Simulation summary

Compound  Symmetry  Functional  Remark  Result
TaRbCl6  C2/m, no. 12  GGA-PBEsol  doubtful: it relaxed to a cell whose proportions differ from the given one's by over 8%  effective mass of electrons 1.57 m0
Pd3V2  I4/mmm, no. 139  MS0  -  electronic density of states near the Fermi level (within about 0.2 eV) 0.868 states/eV per atom
AuCo5Sn6  P-3m1  LDA  doubtful  ΔH_f -0.16 eV atom⁻¹
CuTiS3  P21/m  MS0  -  electronic density of states near the Fermi level (within about 0.2 eV) 0.343 states/eV per atom